clean (001)-oriented slab of monoclinic HfO$_2$, etch step CH3F(g) → CH3 (on 1 O) + F (on 2 Hf) (CH3F breaking its C-F bond), 1.06 nm² cell by r2SCAN+rVV10 (remark: the surface is metastable, as it has a lower form) -> q$_{TS}$(Hf) of the reacting atom (Bader) 2.71 e, q$_{TS}$(O) of the reacting atom (Bader) -1.25 e, q$_{TS}$(C) of the reacting atom (Bader) 0.14 e, q$_{TS}$(F) of the reacting atom (Bader) -0.72 e